Simulation summary

At the HSE06 hybrid DFT level, a (311) slab of fluorite-type PtIn2 (7.7 Å thin film) (remark: doubtful: it includes the strain energy of another functional's geometry) shows a specific surface energy of 1.17 J/m^2.

According to AM05, a molybdenum-for-zirconium substitution (8-fold site) in Mn5Si3-type Zr5Si3 (P63/mcm, #193) (1 out of 20) (remark: doubtful: it includes the strain energy of another functional's geometry) has a substitutional energy of 0.45 eV.